DFT results

| Formula | System | Method | Remark | Highest occupied level relative to that of the wurtzite phase, aligned at the anions [eV] | Shift of the conduction band minimum from its wurtzite-phase value, referenced to the anions [eV] |
|---|---|---|---|---|---|
| zinc blende AlN co-doped with 12.5% In and 12.5% Y on the cation sites | zero external stress, random alloy modelled by one Al36In6Y6N48 SQS | HSE06 on r²SCAN+rVV10 geometries | not checked against measurements | -0.07 | -0.16 |
| zinc blende AlN with Ga on 8.33% of the cation sites and Y on 8.33% of the cation sites | stress-free, one quasi-random Al40Ga4Y4N48 cell | HSE06 on r²SCAN+rVV10 geometries | not checked against measurements | -0.20 | -0.61 |
| rocksalt-structured ZnO with substitutional Mn at a cation fraction of 16.7% | zero external stress, random alloy modelled by one Zn40Mn8O48 SQS | HSE06 on r²SCAN+rVV10 geometries | not checked against measurements | 0.66 | 0.32 |
| planar-constrained hexagonal h-Al0.67Sc0.33N with 2.08% of the cations replaced by Ca and 2.08% by Si | zero external stress, random alloy modelled by one Al30Sc16SiCaN48 SQS | HSE06 on r²SCAN+rVV10 geometries | not checked against measurements | 1.22 | -0.65 |
| zinc blende Al0.67Sc0.33N with As on 4.17% of the anion sites | stress-free, one quasi-random Al32Sc16N46As2 cell | HSE06 on r²SCAN+rVV10 geometries | not checked against measurements | -0.23 | -0.50 |
| rock salt AlN with P on 4.17% of the anion sites | no external stress, supercell composition Al48P2N46 | HSE06 on r²SCAN+rVV10 geometries | not checked against measurements | 1.15 | 0.18 |
| rock salt ZnO with Ti on 4.17% of the cation sites and compensating vacancies on 4.17% of the cation sites | stress-free, one quasi-random Zn44Ti2O48 cell | HSE06 on r²SCAN+rVV10 geometries | not checked against measurements | -0.10 | 0.31 |
| rock salt ZnO with Zr on 4.17% of the cation sites and compensating vacancies on 4.17% of the cation sites | stress-free, one quasi-random Zn44Zr2O48 cell | HSE06 on r²SCAN+rVV10 geometries | not checked against measurements | -0.22 | 0.33 |
| rock salt-type AlN:Zn,Ge (8.33% Zn, 8.33% Ge, relative to all cations) | zero external stress, random alloy modelled by one Al40Zn4Ge4N48 SQS | HSE06 on r²SCAN+rVV10 geometries | not checked against measurements | 0.34 | 0.11 |
| layered hexagonal phase of ZnS with a magnesium cation fraction of 16.7%, constrained to stay flat | zero external stress, random alloy modelled by one Zn40Mg8S48 SQS | HSE06 on r²SCAN+rVV10 geometries | not checked against measurements | 0.23 | -0.71 |
| rocksalt-structured Zn0.67Mg0.33O with substitutional Sr at a cation fraction of 4.17% | zero external stress, random alloy modelled by one Zn30Mg16Sr2O48 SQS | HSE06 on r²SCAN+rVV10 geometries | not checked against measurements | 0.37 | 0.46 |